Computed values

TaNiGa [P-62m], (10-10) surface, 16.3 Å film by HISS → workfunction 4.39 eV